beta-brass (CuZn) (Pm-3m), -1% biaxial strain in the (111) plane by LDA → density of states within about 0.2 eV of the Fermi level 0.240 states/eV per atom, mean Fermi velocity 13.04 10⁵ m/s
Al₂AsP (R3m) by PBEsol → transverse speed of sound in a polycrystal 3.724 km/s, elastic Debye temperature 442.7 K